First-principles data

hydroxylated monoclinic ZrO2(001), with 7.5 bridging OH per nm², band of the Hf-Cl stretch of Cl bonded to Hf (2 modes per cell) at the reacting site after the step O-H* + HfCl4 → O-HfCl3* + HCl, 1.1 nm² cell
functional: GGA-PBEsol
remark: not checked against measurements; the product may have lower forms; less sure, as it couples to atoms that were held; rough, from few k-points
infrared intensity (per cell, summed over both in-plane directions): 310 km/mol

silicon-doped InAlP2 (P-4m2) containing 3.4×10²⁰ cm⁻³ of substitutional Si_In (3.12% of that sublattice), long-range-ordered alloy, regularly spaced neutral dopants, constrained to the pristine r2SCAN cell, no SO coupling
functional: TASK on r2SCAN geometries
remark: the same calculation in HSE06 missed its lab check
optical effective mass (undoped host with as many electrons in rigid bands): 0.504 m_e
unscreened plasma energy (undoped host with as many electrons in rigid bands): 0.965 eV